DFT results

[RPBE//rev-vdW-DF2] the reaction Mo(C6H6)2* → Mo(C6H6)* + C6H6* on Mo(321) precovered with 10.8 H per nm², 1.67 nm² cell (remark: an adsorbate's ring lies on the surface, and has nearly left its metal; no saddle, and the path may rise further): barrier along the proposed path, relative to the adsorbed reactant = 0.31 eV